Computed values

crystal; case; functional; remark; result
H atom transfer from adsorbed CH2NH2 to the Si-terminated (112) surface of tetragonal MoSi2, leaving CH2NH*; -; harmonic transition-state theory on optB88-vdW//rev-vdW-DF2; "the same calculation in rev-vdW-DF2 missed its lab check on barriers; the surface itself rearranges"; "log₁₀ of the forward rate constant kf (s⁻¹) at 200 °C 2.9; log₁₀ of the forward rate constant kf (s⁻¹) at 300 °C 4.6; log₁₀ of the forward rate constant kf (s⁻¹) at 400 °C 5.8; log10 kb (s⁻¹ per site, unit coverages) at 300 °C 0.8"
the reaction Mo((CH3)3CN)2(CH3NCH2)(N(CH3)2)* → Mo((CH3)3CN)2(N(CH3)2)* + CH3NCH2* on Mo/N-terminated β-Mo2N(001); -; harmonic transition-state theory on rev-vdW-DF2; "this method missed its lab check on barriers; the program warned about an electronic state; no saddle, and the path may rise further"; "log₁₀ of the forward rate constant kf (s⁻¹) at 200 °C 11.5; log₁₀ of the forward rate constant kf (s⁻¹) at 300 °C 11.7; log₁₀ of the forward rate constant kf (s⁻¹) at 400 °C 11.9; log10 kb (s⁻¹ per site, unit coverages) at 300 °C 4.0"
decomposition of adsorbed CHCHCCHCHC to adsorbed CCHCHC and adsorbed C2H2 on the Co(0001) surface; -; harmonic transition-state theory on optB88-vdW//rev-vdW-DF2; the same calculation in rev-vdW-DF2 missed its lab check on barriers; "log₁₀ of the forward rate constant kf (s⁻¹) at 200 °C 4.7; log₁₀ of the forward rate constant kf (s⁻¹) at 300 °C 6.2; log₁₀ of the forward rate constant kf (s⁻¹) at 400 °C 7.2; log10 kb (s⁻¹ per site, unit coverages) at 300 °C 3.6"
the reaction WOF4* → WF4* + O* on Si-terminated tetragonal WSi2(112); -; harmonic transition-state theory on optB88-vdW//rev-vdW-DF2; "the same calculation in rev-vdW-DF2 missed its lab check on barriers; a lower path, on which other bonds change too, may exist; only an estimate, as no saddle converged"; "log₁₀ of the forward rate constant kf (s⁻¹) at 200 °C -2.7; log₁₀ of the forward rate constant kf (s⁻¹) at 300 °C -0.2; log₁₀ of the forward rate constant kf (s⁻¹) at 400 °C 1.6; log₁₀ of the surface reaction probability per collision from the gas phase at 300 °C -10.7"
splitting of chemisorbed HCl into chlorine and hydrogen adatoms on Rh(111) pre-covered by chlorine at 7.0 atoms/nm²; in-plane cell area 1.01 nm²; harmonic transition-state theory on rev-vdW-DF2; this method missed its lab check on clean surfaces' barriers; "log₁₀ of the forward rate constant kf (s⁻¹) at 200 °C 8.6; log₁₀ of the forward rate constant kf (s⁻¹) at 300 °C 9.2; log₁₀ of the forward rate constant kf (s⁻¹) at 400 °C 9.6; log10 kb (s⁻¹ per site, unit coverages) at 300 °C 7.9"
elementary step H2O* → OH* + H* on Mo(110) precovered with 2.3 cyclopentadienyl groups per nm²; in-plane cell area 1.75 nm²; harmonic transition-state theory on r²SCAN+rVV10//rev-vdW-DF2; the same calculation in rev-vdW-DF2 missed its lab check on clean surfaces' barriers; "log₁₀ of the forward rate constant kf (s⁻¹) at 200 °C 10.7; log₁₀ of the forward rate constant kf (s⁻¹) at 300 °C 11.1; log₁₀ of the forward rate constant kf (s⁻¹) at 400 °C 11.3; log10 kb (s⁻¹ per site, unit coverages) at 300 °C -2.6"
surface reaction CH3C(C)C_ads → CH2C(C)C_ads + H_ads on single-crystal Ru(10-15); -; harmonic transition-state theory on r²SCAN+rVV10//rev-vdW-DF2; the same calculation in rev-vdW-DF2 missed its lab check on barriers; "log₁₀ of the forward rate constant kf (s⁻¹) at 200 °C 8.4; log₁₀ of the forward rate constant kf (s⁻¹) at 300 °C 9.1; log₁₀ of the forward rate constant kf (s⁻¹) at 400 °C 9.6; log10 kb (s⁻¹ per site, unit coverages) at 300 °C 6.1"
reaction Mo(cyclo[CCHCHCHCH])(Cp)* → Mo(Cp)* + cyclo[CCHCHCHCH]* on Si-terminated Mo3Si(110); -; harmonic transition-state theory on rev-vdW-DF2; this method missed its lab check on barriers; "log₁₀ of the forward rate constant kf (s⁻¹) at 200 °C 3.1; log₁₀ of the forward rate constant kf (s⁻¹) at 300 °C 4.9; log₁₀ of the forward rate constant kf (s⁻¹) at 400 °C 6.1; log10 kb (s⁻¹ per site, unit coverages) at 300 °C 1.8"
the reaction Ta(N(CH3)2)(NH)* → Ta(NH)* + N(CH3)2* on N-terminated ε-TaN(10-11); -; harmonic transition-state theory on optB88-vdW//rev-vdW-DF2; the same calculation in rev-vdW-DF2 missed its lab check on barriers; "log₁₀ of the forward rate constant kf (s⁻¹) at 200 °C 5.2; log₁₀ of the forward rate constant kf (s⁻¹) at 300 °C 6.6; log₁₀ of the forward rate constant kf (s⁻¹) at 400 °C 7.6; log10 kb (s⁻¹ per site, unit coverages) at 300 °C 7.3"
reaction iPr-dad* → CH3CH(CH2)NCHCHNCH(CH3)CH3* + H* on Ni-terminated δ-Ni2Si(100) (axes b < a < c); iPr-dad: 1,4-diisopropyl-1,4-diazabutadiene; harmonic transition-state theory on r²SCAN+rVV10//rev-vdW-DF2; the same calculation in rev-vdW-DF2 missed its lab check on barriers; "log₁₀ of the forward rate constant kf (s⁻¹) at 200 °C -1.0; log₁₀ of the forward rate constant kf (s⁻¹) at 300 °C 1.3; log₁₀ of the forward rate constant kf (s⁻¹) at 400 °C 2.9; log10 kb (s⁻¹ per site, unit coverages) at 300 °C 7.2; log₁₀ of the surface reaction probability per collision from the gas phase at 300 °C 0.0"
dissociation of adsorbed CCN into adsorbed C2 and an adsorbed N atom on Al-terminated γ-TiAl(110); -; harmonic transition-state theory on r²SCAN+rVV10//rev-vdW-DF2; "the same calculation in rev-vdW-DF2 missed its lab check on barriers; the slab's lower magnetic state isn't used"; "log₁₀ of the forward rate constant kf (s⁻¹) at 200 °C 7.8; log₁₀ of the forward rate constant kf (s⁻¹) at 300 °C 8.7; log₁₀ of the forward rate constant kf (s⁻¹) at 400 °C 9.4; log10 kb (s⁻¹ per site, unit coverages) at 300 °C 0.6"
reaction IrO(hfac)* → Ir(hfac)* + O* on Ir(211); hfac: hexafluoroacetylacetonate; harmonic transition-state theory on RPBE//rev-vdW-DF2; -; "log₁₀ of the forward rate constant kf (s⁻¹) at 200 °C 3.7; log₁₀ of the forward rate constant kf (s⁻¹) at 300 °C 5.1; log₁₀ of the forward rate constant kf (s⁻¹) at 400 °C 6.1; log10 kb (s⁻¹ per site, unit coverages) at 300 °C 0.0"
reaction Al(CH3)2Cl* → Al(CH3)2* + Cl* on Al-terminated θ-CuAl2(001) precovered with 6.8 CH3 per nm²; in-plane cell area 1.46 nm²; harmonic transition-state theory on rev-vdW-DF2; "this method missed its lab check on clean surfaces' barriers; the surface itself rearranges; the layer rearranges into a higher form than its reference, and a lower one may exist; the saddle is mainly another motion than the bond's breaking"; "log₁₀ of the forward rate constant kf (s⁻¹) at 200 °C 1.1; log₁₀ of the forward rate constant kf (s⁻¹) at 300 °C 2.8; log₁₀ of the forward rate constant kf (s⁻¹) at 400 °C 4.0; log10 kb (s⁻¹ per site, unit coverages) at 300 °C 9.0; log10 of the reactive sticking probability at 300 °C, assuming no blocking by the layer -9.9"
the reaction Al(CH3)2F* → Al(CH3)F* + CH3* on Al/Ni-terminated NiAl(110); -; harmonic transition-state theory on optB88-vdW//rev-vdW-DF2; the same calculation in rev-vdW-DF2 missed its lab check on barriers; "log₁₀ of the forward rate constant kf (s⁻¹) at 200 °C 9.4; log₁₀ of the forward rate constant kf (s⁻¹) at 300 °C 9.9; log₁₀ of the forward rate constant kf (s⁻¹) at 400 °C 10.3; log10 kb (s⁻¹ per site, unit coverages) at 300 °C 12.0; log₁₀ of the surface reaction probability per collision from the gas phase at 300 °C 0.0"
reaction Cu(acac)* → Cu* + acac* on Cu(111); acac: acetylacetonate; harmonic transition-state theory on r²SCAN+rVV10//rev-vdW-DF2; the same calculation in rev-vdW-DF2 missed its lab check on barriers; "log₁₀ of the forward rate constant kf (s⁻¹) at 200 °C 5.9; log₁₀ of the forward rate constant kf (s⁻¹) at 300 °C 7.1; log₁₀ of the forward rate constant kf (s⁻¹) at 400 °C 7.9; log10 kb (s⁻¹ per site, unit coverages) at 300 °C 11.3"
IrCl(CO)2* dissociation into IrCl(CO)* and CO* on the Al/Ir-terminated IrAl(110) surface; -; harmonic transition-state theory on RPBE//rev-vdW-DF2; the barrier may be too low, as DFT didn't follow the whole path; "log₁₀ of the forward rate constant kf (s⁻¹) at 200 °C 11.4; log₁₀ of the forward rate constant kf (s⁻¹) at 300 °C 11.6; log₁₀ of the forward rate constant kf (s⁻¹) at 400 °C 11.7; log10 kb (s⁻¹ per site, unit coverages) at 300 °C 4.7"
surface reaction TiBr4(ads) + H(ads) → TiBr3(ads) + HBr(ads) on N/Ti-terminated TiN(100); -; harmonic transition-state theory on r²SCAN+rVV10//rev-vdW-DF2; "the same calculation in rev-vdW-DF2 missed its lab check on barriers; freeing the products takes more than this barrier; only an estimate, as no saddle converged; a reactant or product has no intact minimum"; "log10 of the forward rate coefficient in s⁻¹ per surface site at 200 °C, for unit coverages of the reactants -8.5; log10 of the forward rate coefficient in s⁻¹ per surface site at 300 °C, for unit coverages of the reactants -4.6; log10 of the forward rate coefficient in s⁻¹ per surface site at 400 °C, for unit coverages of the reactants -1.8"
dissociation of adsorbed SiH2N(CH3)2 into adsorbed N(CH3)2 and SiH2 on the Si-terminated CoSi2(111) surface; -; harmonic transition-state theory on RPBE//rev-vdW-DF2; -; "log₁₀ of the forward rate constant kf (s⁻¹) at 200 °C 5.7; log₁₀ of the forward rate constant kf (s⁻¹) at 300 °C 7.0; log₁₀ of the forward rate constant kf (s⁻¹) at 400 °C 8.0; log10 kb (s⁻¹ per site, unit coverages) at 300 °C 9.6"
reaction SiF* → F* + Si* on Ni/Si-terminated NiSi(010) (axes b < a < c); -; harmonic transition-state theory on optB88-vdW//rev-vdW-DF2; the same calculation in rev-vdW-DF2 missed its lab check on barriers; "log₁₀ of the forward rate constant kf (s⁻¹) at 200 °C 4.4; log₁₀ of the forward rate constant kf (s⁻¹) at 300 °C 5.8; log₁₀ of the forward rate constant kf (s⁻¹) at 400 °C 6.8; log10 kb (s⁻¹ per site, unit coverages) at 300 °C 6.3"
Nb–I bond cleavage in adsorbed NbI, leaving Nb* and I*, on NbSi2(10-12) with Si termination; -; harmonic transition-state theory on rev-vdW-DF2; this method missed its lab check on barriers; "log₁₀ of the forward rate constant kf (s⁻¹) at 200 °C 4.1; log₁₀ of the forward rate constant kf (s⁻¹) at 300 °C 5.5; log₁₀ of the forward rate constant kf (s⁻¹) at 400 °C 6.5"
AlH(CH3)2Cl* → Al(CH3)2Cl* + H* on Al/Rh-terminated RhAl(110); -; harmonic transition-state theory on rev-vdW-DF2; "this method missed its lab check on barriers; a bond is so stretched that an adsorbate may be little more than its pieces"; "log₁₀ of the forward rate constant kf (s⁻¹) at 200 °C 12.8; log₁₀ of the forward rate constant kf (s⁻¹) at 300 °C 12.8; log₁₀ of the forward rate constant kf (s⁻¹) at 400 °C 12.8"
the reaction Al(C2H5)3Cl* + CoCl* → Al(C2H5)2Cl* + Co(C2H5)Cl* on Al/Co-terminated CoAl(110); -; harmonic transition-state theory on rev-vdW-DF2; "this method missed its lab check on barriers; the program warned about an electronic state; the path may rise further; the barrier may be far too high, as the path may not begin at the reactant's lowest pose; only an estimate, as no saddle converged; further bonds break past the saddle"; "log10 of the forward rate coefficient in s⁻¹ per surface site at 200 °C, for unit coverages of the reactants 0.9; log10 of the forward rate coefficient in s⁻¹ per surface site at 300 °C, for unit coverages of the reactants 3.4; log10 of the forward rate coefficient in s⁻¹ per surface site at 400 °C, for unit coverages of the reactants 5.1; log10 kb (s⁻¹ per site, unit coverages) at 300 °C -2.3"
the reaction AlH(Cp)* → Al(Cp)* + H* on Al-terminated Al3Ti(110); -; harmonic transition-state theory on rev-vdW-DF2; this method missed its lab check on barriers; "log₁₀ of the forward rate constant kf (s⁻¹) at 200 °C 9.3; log₁₀ of the forward rate constant kf (s⁻¹) at 300 °C 10.0; log₁₀ of the forward rate constant kf (s⁻¹) at 400 °C 10.6; log10 kb (s⁻¹ per site, unit coverages) at 300 °C 10.1"
the reaction CNCNC* → CNC* + CN* on Ni(111); -; harmonic transition-state theory on optB88-vdW//rev-vdW-DF2; the same calculation in rev-vdW-DF2 missed its lab check on barriers; "log₁₀ of the forward rate constant kf (s⁻¹) at 200 °C 6.8; log₁₀ of the forward rate constant kf (s⁻¹) at 300 °C 8.0; log₁₀ of the forward rate constant kf (s⁻¹) at 400 °C 8.9; log10 kb (s⁻¹ per site, unit coverages) at 300 °C 6.2"